Simulation summary

Q: What does DFT-r2SCAN give for Hf3Zr5N8 (space group P-3m1)?
A: The mass per unit volume is 9.60 g/cm3, the E$_{hull}$ (compound itself excluded from the hull) is 0 meV per atom, the cohesive energy E$_{c}$ is 7.33 eV per atom and the DOS at E$_{F}$ is 0.07 per eV per atom.

Task: estimate the DFT-r2SCAN result for HfZrTi$_{2}$As$_{2}$ (hafnium zirconium titanium arsenide) (space group No. 107).
Answer: mass per unit volume 8.16 g/cm3, E$_{hull}$ (compound itself excluded from the hull) 4 meV per atom, cohesive energy E$_{c}$ 5.57 eV per atom and DOS at E$_{F}$ 0.45 per eV per atom

Task: estimate the DFT-r2SCAN result for Sr$_{2}$CaWO$_{6}$ (strontium calcium tungsten oxide) (space group No. 59).
Answer: mass per unit volume 5.77 g/cm3, E$_{hull}$ (compound itself excluded from the hull) 65 meV per atom and cohesive energy E$_{c}$ 6.06 eV per atom

Task: estimate the DFT-r2SCAN result for TbMn$_{4}$Si$_{2}$ (terbium manganese silicide) (space group No. 136).
Answer: mass per unit volume 6.43 g/cm3, E$_{hull}$ (compound itself excluded from the hull) -30 meV per atom and DOS at E$_{F}$ 0.49 per eV per atom